Computed values

Rh2IrGa3 (space group P4/mmm)
functional: r2SCAN
electric field gradient Vzz at Ir: -0.99 ×10²¹ V/m²
quadrupole asymmetry parameter for iridium: 0.00
magnitude of the Ir quadrupole coupling constant: 19.5 MHz
frequency of the uppermost Ir NQR line: 9.77 MHz

Ag2MnAsS4 (space group I-4)
functional: r2SCAN + spin-orbit coupling
magnetic anisotropy constant K: 0.0027 MJ/m³
MAE: 0.0031 meV per magnetic atom

Yb₃Si₅ in contact with InGaAs₂(110)
functional: r2SCAN
specific interfacial energy: -0.17 J/m2

NiPtAu2Sn6 (space group P21/c)
functional: r2SCAN
electric field gradient Vzz at Pt: 11.8 ×10²¹ V/m²
quadrupole asymmetry parameter for platinum: 0.18

ordered Bi₂Te₂.₅Se₀.₅ (space group C2/m), holes
functional: HSE06 + spin-orbit coupling
S at carrier concentration 1e+21 cm⁻³ and T = 900 K: 29 μV/K

Pb(001) on SiO2(0001) (quartz structure)
functional: r2SCAN+rVV10
interface distance d_int: 3.43 Å

CrIr₂Zn₂ (space group I4/mmm), 193Ir Mössbauer spectrum
functional: r2SCAN
Mössbauer quadrupole splitting of iridium: -0.25 mm/s
electric field gradient Vzz at Ir: -1.60 ×10²¹ V/m²
quadrupole asymmetry parameter for iridium: 0.10

Zr₄FeIr (space group I422)
functional: r2SCAN + spin-orbit coupling
Fe orbital moment for magnetization along the c axis: 0.017 μ_B
orbital moment of Ir for a-axis magnetisation: 0.003 μ_B

HfN(100) contact to Bi₂Te₃ monolayer
functional: r2SCAN+rVV10 with HSE06 band edges
remark: this method failed a lab check: a barrier's change between two contacts, against spectra
n-SBH: -1.22 eV
p-SBH: 1.658 eV

V5Mn (space group Cmmm)
functional: r2SCAN
44 component of the elastic stiffness tensor in Voigt notation: 30.2 GPa
55 component of the elastic stiffness tensor in Voigt notation: 33.5 GPa

B1 BaO, Co atom occupying a Ba lattice site
functional: r2SCAN with HSE06 band edges
remark: further charges may be stable
ZPL (h⁺ capture at q = -1): 1.98 eV

PtSi(100)/Pb₂ZrTiO₆(110) [perovskite (100)] contact
functional: r2SCAN+rVV10 with HSE06 band edges
remark: this method failed a lab check: a barrier's change between two metals on one substrate
n-SBH: 0.39 eV
p-SBH: 2.72 eV

tetragonal YNbO4 (space group I41/a), Ti on Nb's site, in the growth that favours it most
functional: r2SCAN with HSE06 band edges
remark: further charges may be stable
defect formation energy with EF halfway between the VBM and CBM: -0.03 eV

Ti₂Co₂Au (space group P4/mbm)
functional: r2SCAN
total energy of the lowest non-AM ordering minus that of the lowest AM ordering: 9.8 meV per magnetic atom

Ca₃BN₃(110) covered by ZrSi₂(010)
functional: r2SCAN+rVV10
remark: this method failed a lab check: work of separation
interfacial work of separation: 1.86 J/m2

SrNi₂Ir (space group R3m)
functional: r2SCAN
magnitude of the Ir quadrupole coupling constant: 342 MHz
frequency of the uppermost Ir NQR line: 171 MHz

RhPt2Au (space group P4/mmm)
functional: r2SCAN
Curie temperature (Tc): 502 K

Sr2NiPt2 (space group Immm)
functional: r2SCAN
electric field gradient Vzz at Pt: -28.6 ×10²¹ V/m²
quadrupole asymmetry parameter for platinum: 0.81

Cu2CdGeTe3S (space group Cm)
functional: r2SCAN+rVV10
S rms displacement from equilibrium along a, ⟨u_a²⟩^(1/2), at 298 K: 0.104 Å
root mean square displacement (RMSD) of S along the crystallographic b axis at 298 K: 0.109 Å
u_rms,∥c(S, 298 K): 0.100 Å

CaLaNi₁₇ (space group R3m)
functional: r2SCAN + spin-orbit coupling
magnetic anisotropy constant K: 0.71 MJ/m³
MAE: 0.062 meV per magnetic atom
magnetic anisotropy field HK: 3.8 T
dimensionless magnetic hardness (κ): 2.00
theoretical maximum energy product: 44 kJ/m³

IrF₅ (space group C2/c), 193Ir Mössbauer spectrum
functional: r2SCAN+rVV10
Mössbauer quadrupole splitting of iridium: -6.89 mm/s
electric field gradient Vzz at Ir: -43.6 ×10²¹ V/m²
quadrupole asymmetry parameter for iridium: 0.38

Sc₄Cu₃Au₂ (space group C2/m)
functional: r2SCAN
electric field gradient Vzz at Au: 9.27 ×10²¹ V/m²
quadrupole asymmetry parameter for gold: 0.33
magnitude of the Au quadrupole coupling constant: 123 MHz
frequency of the uppermost Au NQR line: 62.4 MHz

Sc2Rh5AlB2 (space group P4/mbm), holes
functional: r2SCAN + spin-orbit coupling
remark: The undoped crystal's own electrons and holes change the coefficient by 10 μV/K or more up to 10²¹ per cm³ at 300 K, up to 10²¹ at 600 K and up to 10²¹ at 900 K, and the second set's often at heavier doping and lower temperature too. Those values hang on the overlap, and on giving electrons and holes the same relaxation time. r2SCAN can close a real gap
S at carrier concentration 1e+21 cm⁻³ and T = 600 K: 35 μV/K

Im-3m Fe(110) on I-42d SiO2(110)
functional: r2SCAN+rVV10
interface dipole potential: 0.04 eV